Simulation summary

With one-shot HSE06 on r2SCAN+rVV10 orbitals and geometries, we obtain for a vacuum-separated ZrO2 (100) slab containing 6 cation planes and constructed from the antipolar orthorhombic structure (space group Pbca) (top and bottom surfaces each with 1 × (3 O removed, 2 N put in their place) per 27 Å² in-plane cell, indices in the 10.1 × 5.3 × 5.1 Å basis) (remark: not checked against measurements) a surface energy (mean of both faces, relative to the crystal and free NH3 and H2O at 0 K) of 4.44 J m⁻², a relative energy ΔE with the bulk m-phase (P21/c) and isolated NH3 and H2O at 0 K as reference states of 1291.8 meV per cation, a parent-crystal ΔE vs. bulk monoclinic (P21/c) of 54.5 meV per cation, a net energy cost per swap of 3 O in the bare film for 2 N, supplied by NH3 with loss of H2O (negative if downhill) of 4.492 eV and an IE shift vs. bare film (from bulk E_v, avg. of both faces) of -1.64 eV.
With scalar-relativistic MP2, we obtain for the isolated neutral N–As diatomic system (lowest-lying state found, measured from the free-atom dissociation limit) (remark: not checked against measurements; less sure, as one determinant describes the pair poorly) an interaction potential at an internuclear distance of 0.45 Å of 655.1 eV.
Calculations on a Zn atom (bonded to 4 O; 2.48 Å from the defect) at an O vacancy holding two H (charge +2; as one H on metal and a hydroxyl; the missing O was bonded to 2 Ga and 1 Zn; nearest metals Ga at 1.7 Å, Zn at 1.9 Å, Ga at 2.5 Å, Ga at 3.1 Å and In at 3.5 Å) in non-crystalline In–Ga–Zn oxide with [In]:[Ga]:[Zn] = 1:3:2 with DFT-r2SCAN (remark: such values missed their lab check; a learned potential made the glass) yield a ⁶⁷Zn quadrupolar coupling constant C_Q of -17.1 MHz and a quadrupolar asymmetry of 0.73.
Calculations on a single Ir adatom on Ir(111) with 25% of the surface-layer atoms replaced by Ta with r2SCAN+rVV10 (remark: this method missed its lab check on metal adatoms; the program warned about an electronic state; the added element's arrangement is assumed) yield an adsorption energy relative to the free atom (negative = bound) of -6.016 eV.
Calculations on the gas-phase dissociative ionization e⁻ + SiMe3(NHSiMe3) → SiMe2(NHSiMe3) + CH3⁺ + 2 e⁻ with CCSD(T)//ωB97X-D3(BJ) (remark: not checked against measurements) yield a thermochemical onset at 0 K of 13.74 eV.
With r2SCAN+rVV10, we obtain for the reaction [C4H10O3Si]H* + RuO4 → [C4H10O3Si]ORuO2(OH)* at a full inhibitor layer of butyltrihydroxysilane (bound by Si(nBu)(OH)3 + NH2* → SiC4H11O3* + NH3; 3.4 per nm²), less one molecule per cell, on a-Si3N4 slab terminated by NH2 (4.3 nm⁻²) and NH (4.3 nm⁻²) (surface cell area 1.16 nm²) (remark: not checked against measurements; its edge-sharing tetrahedra may be unusually reactive; one patch of a glass that a learned potential made; the reference layer relaxed to a lower form; the slab has a lower form) a TS energy relative to separated reactants of 0.50 eV, a transition-state energy relative to the adsorbed state of 1.34 eV and a reaction energy from the separated reactants to the adsorbed products of -1.10 eV.
With PBEsol on r2SCAN geometries, we obtain for substitutional aluminum on the tantalum site (AlTa) in TaN (P-6m2) (remark: not checked against measurements) a defect formation energy of dissolved Al, chemical potentials fixed by bulk Al and bulk Ta of 2.50 eV.
Calculations on antipolar orthorhombic (Pbca) ZrO2 doped with 12.5 cat.% Te (zero external stress, random alloy modelled by one Zr28Te4O64 SQS) with DFT-r2SCAN (remark: not checked against measurements) yield a min(a_pc, b_pc, c_pc) of 5.094 Å, an intermediate pseudocubic lattice parameter of 5.130 Å and a longest pseudocubic axis of 5.309 Å.